Calculated properties

We ran PBE+D3(BJ) on SnMoSe4 [P-3m1, No. 164] (1 GPa) and found that its relative volume change is -2.147 %.

We ran PBEsol on Fe2CoPd [R-3m, No. 166] and found that its heat of formation is 0.1 eV atom⁻¹.